Calculated properties

Q: What does PBEsol on rescaled r²SCAN geometries give for an interstitial oxygen atom paired with a substitutional phosphorus atom on the ruthenium site in Ru [P6₃/mmc] (96-atom host supercell, defects separated by 3.31 Å, no host atom adjacent to both, 4 ruthenium atoms next to the oxygen) (remark: not checked against measurements)?
A: The binding energy E_b (positive values indicate an attractive interaction) is 0.024 eV.